Within revTPSS, Y5P4Sb (R-3m) is found to have a density of electronic states g(E) within roughly 0.2 eV on either side of the Fermi level of 0.161 states/eV per atom. CsGdSSe (P2/m) was studied in SevenNet-l3i5+D3(BJ) (machine-learned potential), where its formation energy from the elements equals -1.87 eV per atom. Ca2SrTe3 (C2/m) (C2/m-ordered) was studied in MACE-MPA-0 (machine-learned potential), where its cell volume per atom equals 34.5 Å³ per atom. CaCd2Cs2Te4 (C2/m) was studied in PET-OMat-S (machine-learned potential), where its cell volume per atom equals 39.7 Å³ per atom. ordered Cd0.5Mg0.5O (I-42d) was studied in SevenNet-0 (machine-learned potential), where its cell volume per atom equals 14.5 Å³ per atom. Within hybrid DFT (HSE06), Ge2Nb2O7 (C2/m) (remark: doubtful: two programs disagree under PBEsol) is found to have a lattice parameter c of 6.134 Å. Within DFT (r2SCAN), AsB2KO6 (R-3) (fixed KB2SbO6 cell) (remark: doubtful) is found to have an electron band mass of 1.06 m0. Within hybrid DFT (HSE06), GaHfRh (P-62m) (remark: doubtful) is found to have a density of electronic states g(E) within roughly 0.2 eV on either side of the Fermi level of 0.300 states/eV per atom. Nb2MoAl7Co (Cm) was studied in DFT (PBEsol), where its cell volume per atom equals 15.0 Å³ per atom. Within DFT (r2SCAN), Cu2Ge3 (P63/mmc) is found to have a density of electronic states g(E) within roughly 0.2 eV on either side of the Fermi level of 0.359 states/eV per atom. C8H18N2O4 (C2/m) (at 4.5 GPa) was studied in r2SCAN+D3(BJ), where its lowest zone-centre optic mode frequency (negative when imaginary) equals -91.94 cm-1. Pt5Y (Cm) was studied in DFT (PBEsol), where its ⟨d_NN⟩ (Y site, 16-fold coordination) equals 3.110 Å. Within G0W0+BSE, B2Ge2H12N2 (P2_1/c) (at 4 GPa) is found to have a n(589 nm) with excitonic effects of 2.009. Within hybrid DFT (HSE06), Nb3Al2Mo4 (P-3m1) (-4.5% uniaxial strain along [1-100]) is found to have an energy relative to the unstrained structure of 19.41 meV/atom and a uniaxial stress (tension positive) of -9.176 GPa. Ni7Ta (Fm-3m) ([110] axis strained uniaxially by -3%) was studied in DFT (PBEsol), where its cell volume per atom equals 11.0 Å³ per atom. Within MACE-MPA-0 (machine-learned potential), Cs2CuTe2 (C2/m) is found to have a cell volume per atom of 39.9 Å³ per atom.